DFT results

Compound  Space group  Functional  Result
ScPd2Au  P4/mmm, No. 123  r2SCAN  free-carrier plasma energy without interband screening 2.84 eV; lowest plasmon energy 10.79 eV; solar energy absorption of an opaque layer 42 %; T_lum (film thickness 10 nm) 11 %; hyperbolic bandwidth 0.00 eV; mean imaginary dielectric constant ε₂ due to interband transitions at wavelengths of 800 to 2500 nm 20
V3PtC  Pm-3m  r2SCAN  free-carrier plasma energy without interband screening 2.88 eV; lowest plasmon energy 11.08 eV; −ε′/ε″ (633 nm) 0.00; solar energy absorption of an opaque layer 42 %; T_lum (film thickness 10 nm) 20 %; mean imaginary dielectric constant ε₂ due to interband transitions at wavelengths of 800 to 2500 nm 42
NiCu5Al2  Pbam, No. 55  r2SCAN  free-carrier plasma energy without interband screening 6.74 eV; minimum Drude plasma frequency over polarization directions 6.39 eV; lowest plasmon energy 17.90 eV; −ε′/ε″ (633 nm) 0.94; solar energy absorption of an opaque layer 28 %; T_lum (film thickness 10 nm) 39 %
Ca2CuAu7  P-4m2, No. 115  r2SCAN  free-carrier plasma energy without interband screening 4.82 eV; minimum Drude plasma frequency over polarization directions 4.23 eV; lowest plasmon energy 9.97 eV; −ε′/ε″ (633 nm) 0.41; solar energy absorption of an opaque layer 38 %; T_lum (film thickness 10 nm) 39 %
La2Pd6BSb  R-3m, No. 166  r2SCAN  free-carrier plasma energy without interband screening 2.52 eV; minimum Drude plasma frequency over polarization directions 2.32 eV; lowest plasmon energy 10.47 eV; solar energy absorption of an opaque layer 48 %; T_lum (film thickness 10 nm) 33 %; hyperbolic bandwidth 0.00 eV
La2Rh4ZnAs3  P-4m2  r2SCAN  free-carrier plasma energy without interband screening 3.04 eV; minimum Drude plasma frequency over polarization directions 1.88 eV; lowest plasmon energy 13.92 eV; solar energy absorption of an opaque layer 48 %; T_lum (film thickness 10 nm) 28 %; hyperbolic bandwidth 0.00 eV
Ca2PtAg  P21/m  r2SCAN  free-carrier plasma energy without interband screening 3.98 eV; minimum Drude plasma frequency over polarization directions 3.32 eV; lowest plasmon energy 8.97 eV; −ε′/ε″ (633 nm) 0.22; solar energy absorption of an opaque layer 46 %; T_lum (film thickness 10 nm) 35 %
plutonium disilicide  I4_1/amd, No. 141  r2SCAN  free-carrier plasma energy without interband screening 2.03 eV; lowest plasmon energy 16.11 eV; solar energy absorption of an opaque layer 43 %; T_lum (film thickness 10 nm) 20 %; mean imaginary dielectric constant ε₂ due to interband transitions at wavelengths of 800 to 2500 nm 39
HoRhGe  Pnma  r2SCAN  free-carrier plasma energy without interband screening 3.08 eV; minimum Drude plasma frequency over polarization directions 2.63 eV; lowest plasmon energy 16.30 eV; solar energy absorption of an opaque layer 50 %; T_lum (film thickness 10 nm) 29 %; hyperbolic bandwidth 0.00 eV
Zn17Ga2  R-3m, No. 166  r2SCAN  free-carrier plasma energy without interband screening 6.06 eV; minimum Drude plasma frequency over polarization directions 5.94 eV; lowest plasmon energy 12.12 eV; −ε′/ε″ (633 nm) 1.2; solar energy absorption of an opaque layer 16 %; T_lum (film thickness 10 nm) 10 %
RhIrCuSn  F-43m, No. 216  r2SCAN  free-carrier plasma energy without interband screening 5.41 eV; lowest plasmon energy 19.01 eV; −ε′/ε″ (633 nm) 0.10; solar energy absorption of an opaque layer 43 %; T_lum (film thickness 10 nm) 27 %; mean imaginary dielectric constant ε₂ due to interband transitions at wavelengths of 800 to 2500 nm 22
Y2ZrIn3  P4/mmm, No. 123  r2SCAN  free-carrier plasma energy without interband screening 3.96 eV; minimum Drude plasma frequency over polarization directions 3.03 eV; lowest plasmon energy 13.01 eV; solar energy absorption of an opaque layer 47 %; T_lum (film thickness 10 nm) 25 %; hyperbolic bandwidth 0.00 eV
Sr3Al2  Cmmm, No. 65  r2SCAN  free-carrier plasma energy without interband screening 2.53 eV; minimum Drude plasma frequency over polarization directions 2.22 eV; lowest plasmon energy 9.49 eV; −ε′/ε″ (633 nm) 0.36; solar energy absorption of an opaque layer 46 %; T_lum (film thickness 10 nm) 42 %
Zr2SeS2  C2/m, No. 12  r2SCAN  free-carrier plasma energy without interband screening 3.64 eV; minimum Drude plasma frequency over polarization directions 3.03 eV; lowest plasmon energy 19.75 eV; −ε′/ε″ (633 nm) 0.24; solar energy absorption of an opaque layer 56 %; T_lum (film thickness 10 nm) 64 %
Ru3Ir5  Cmmm, No. 65  r2SCAN  free-carrier plasma energy without interband screening 9.48 eV; minimum Drude plasma frequency over polarization directions 9.36 eV; −ε′/ε″ (633 nm) 0.56; solar energy absorption of an opaque layer 21 %; T_lum (film thickness 10 nm) 8 %; hyperbolic bandwidth 0.00 eV
ThAgSn  P6_3/mmc, No. 194  r2SCAN  free-carrier plasma energy without interband screening 2.82 eV; minimum Drude plasma frequency over polarization directions 2.16 eV; lowest plasmon energy 13.52 eV; solar energy absorption of an opaque layer 46 %; T_lum (film thickness 10 nm) 24 %; hyperbolic bandwidth 0.00 eV
La2NiCuZn4  Amm2, No. 38  r2SCAN  free-carrier plasma energy without interband screening 3.39 eV; minimum Drude plasma frequency over polarization directions 2.65 eV; lowest plasmon energy 12.55 eV; −ε′/ε″ (633 nm) 0.05; solar energy absorption of an opaque layer 39 %; T_lum (film thickness 10 nm) 18 %
LaNb2Ge2  I4/mmm  r2SCAN  free-carrier plasma energy without interband screening 3.59 eV; minimum Drude plasma frequency over polarization directions 1.93 eV; lowest plasmon energy 16.02 eV; solar energy absorption of an opaque layer 47 %; T_lum (film thickness 10 nm) 21 %; hyperbolic bandwidth 0.23 eV
La2Ag2Sn3  Cmcm, No. 63  r2SCAN  free-carrier plasma energy without interband screening 2.36 eV; minimum Drude plasma frequency over polarization directions 1.64 eV; lowest plasmon energy 12.35 eV; solar energy absorption of an opaque layer 48 %; T_lum (film thickness 10 nm) 22 %; hyperbolic bandwidth 0.00 eV
HfZr4Ag  P4/mmm, No. 123  r2SCAN  free-carrier plasma energy without interband screening 3.81 eV; minimum Drude plasma frequency over polarization directions 2.80 eV; lowest plasmon energy 15.90 eV; −ε′/ε″ (633 nm) 0.32; solar energy absorption of an opaque layer 37 %; T_lum (film thickness 10 nm) 23 %
Sc4SiPSe2  P2/m  r2SCAN  free-carrier plasma energy without interband screening 3.72 eV; minimum Drude plasma frequency over polarization directions 3.42 eV; lowest plasmon energy 17.68 eV; solar energy absorption of an opaque layer 60 %; T_lum (film thickness 10 nm) 39 %; hyperbolic bandwidth 0.00 eV
Au4Zn3  Im-3m, No. 229  r2SCAN  free-carrier plasma energy without interband screening 8.37 eV; −ε′/ε″ (633 nm) 2.5; solar energy absorption of an opaque layer 14 %; T_lum (film thickness 10 nm) 34 %; mean imaginary dielectric constant ε₂ due to interband transitions at wavelengths of 800 to 2500 nm 40
LaCu2SnN  Cmcm, No. 63  r2SCAN  free-carrier plasma energy without interband screening 4.29 eV; minimum Drude plasma frequency over polarization directions 2.43 eV; lowest plasmon energy 13.42 eV; solar energy absorption of an opaque layer 48 %; T_lum (film thickness 10 nm) 31 %; hyperbolic bandwidth 0.22 eV
Ca2Au3Ga4Ge  P-4m2, No. 115  r2SCAN  free-carrier plasma energy without interband screening 5.25 eV; minimum Drude plasma frequency over polarization directions 4.02 eV; lowest plasmon energy 12.83 eV; −ε′/ε″ (633 nm) 0.61; solar energy absorption of an opaque layer 33 %; T_lum (film thickness 10 nm) 29 %